Ti5NbCo4 intermetallic (space group P4/mmm, tetragonal), (110) surface, slab thickness = 4.2 Å by r²SCAN (remark: doubtful) => net magnetization 0.09 μB/atom
Hf2TiSnS8 (hafnium titanium tin sulfide) (space group P3m1, trigonal), neutral Sn antisite on the S site (Sn_S) (site 8 of 8), supercell size: 36 atoms, reference: pure elements by r²SCAN+D3(BJ) => formation enthalpy 4.43 eV
MgY2Se3 (magnesium yttrium selenide) (space group I4/mmm, tetragonal), (100) surface, slab thickness = 7.9 Å by r²SCAN+SOC => density of electronic states g(E) within roughly 0.2 eV on either side of the Fermi level 0.453 states/eV per atom
Sn3Ge3Si10 (space group Cm, monoclinic), neutral Sn vacancy defect (v_Sn) (next to 1 Ge and 3 Si), supercell size: 32 atoms, reference: pure elements by r²SCAN => formation enthalpy 3.35 eV
NbW6Mo5 intermetallic (space group Immm, orthorhombic), neutral W vacancy defect (v_W) (next to 6 Mo and 2 Nb), 24 atoms per supercell by HSE => density of electronic states g(E) within roughly 0.4 eV on either side of the Fermi level 0.433 states/eV per atom
Ti2CF2, ultrathin sheet by DFT-LDA => density of electronic states g(E) within roughly 0.4 eV on either side of the Fermi level 0.338 states/eV per atom
rubidium silanide (space group P2_1/m, monoclinic) by GGA-PBEsol => formation energy per atom -0.16 eV atom⁻¹
TaWMo2Se8 (tantalum tungsten molybdenum selenide) (space group Cm, monoclinic) by GFN1-xTB (tight binding) => density of electronic states g(E) within roughly 0.4 eV on either side of the Fermi level 0.393 states/eV per atom
H2MnAsO5 (space group C2/c, monoclinic), neutral As vacancy defect (v_As), supercell size: 36 atoms, reference: pure elements by r²SCAN+rVV10 (remark: not the ground state) => formation enthalpy 9.56 eV
LiZnCl3 (lithium zinc chloride) (space group C2/m, monoclinic), neutral Zn vacancy defect (v_Zn), supercell size: 30 atoms, reference: pure elements by r²SCAN+D4 (remark: doubtful: it includes the strain energy of another functional's geometry) => formation enthalpy 5.87 eV
Ba3FeO4 (barium iron oxide) (space group R-3c, rhombohedral), neutral Ar in an interstitial position (Ar_i), 32 atoms per supercell by MGGAC => theoretical maximum gap around the Fermi energy 1.600 eV, theoretical energy separation between the highest filled and lowest empty states 1.600 eV
AgGa2Al3 (space group C2/m), (010) surface, 8.7 Å film by mBEEF => work function Φ 4.17 eV
CaMgLaAg intermetallic (space group P4mm, tetragonal), (110) surface, slab thickness = 8.0 Å by r²SCAN => density of electronic states g(E) within roughly 0.2 eV on either side of the Fermi level 0.858 states/eV per atom
Hg3SeTe2 (space group Imm2, orthorhombic), P dopant on a Te site (P_Te), site fraction 1/10 by r²SCAN => length of lattice vector a 4.512 Å, b lattice parameter 13.54 Å, lattice parameter c 6.395 Å, ⟨d_NN⟩ (dopant site, 4-fold coordination) 2.472 Å, relative variation of the volume per atom -2.572 %
TiAl2 (space group I41/amd), Mn substituting for Al (next to 6 Al and 6 Ti), 6.25% Mn by PBEsol+DMFT => max. long-lived d moment (PM state) 2.265 Bohr magnetons, largest equal-time local magnetic moment of any d shell 2.832 Bohr magnetons
Zr5Hf2C3N4 (space group Cm, monoclinic), neutral Zr vacancy defect (v_Zr) (site 2 of 5), supercell size: 42 atoms, reference: pure elements by GGA-PBEsol => formation enthalpy 6.46 eV
Ba4GaTaO8 (space group Cmmm) by r²SCAN => length of lattice vector a 5.759 Å, b lattice parameter 13.26 Å, lattice parameter c 5.750 Å
Al2TiSrBa2O9 (space group P-3m1, trigonal) by MS2 (remark: doubtful: the average over energy may be far from the value at the Fermi level itself, and can even change the other way) => density of electronic states g(E) within roughly 0.4 eV on either side of the Fermi level 0.663 states/eV per atom
Ta3AsP2 (space group P-6m2, hexagonal), (11-20) surface, slab thickness = 8.3 Å by HSE => density of electronic states g(E) within roughly 0.2 eV on either side of the Fermi level 0.238 states/eV per atom
Ag2CuIn4 intermetallic (space group C2/m, monoclinic), (001) surface, slab thickness = 5.4 Å by HSE => density of electronic states g(E) within roughly 0.2 eV on either side of the Fermi level 0.475 states/eV per atom
ZnNbF6 (space group R-3), neutral F interstitial, 32-atom cell by HISS (remark: doubtful: the average over energy may be far from the value at the Fermi level itself, and can even change the other way) => density of electronic states g(E) within roughly 0.4 eV on either side of the Fermi level 0.347 states/eV per atom
V6Mo intermetallic (space group R-3, rhombohedral), (11-20) surface, slab thickness = 16.7 Å by HSE => work function Φ 4.15 eV
LaRuFeSi2 (lanthanum ruthenium iron silicide) (space group I-4m2, tetragonal) by HSE (remark: doubtful: it includes the strain energy of another functional's geometry) => formation energy per atom -0.56 eV atom⁻¹
CoNi5S8 (cobalt nickel sulfide) (space group I-4m2, tetragonal), neutral S self-interstitial (S_i), 28 atoms per supercell by vdW-DF2 => density of electronic states g(E) within roughly 0.4 eV on either side of the Fermi level 0.589 states/eV per atom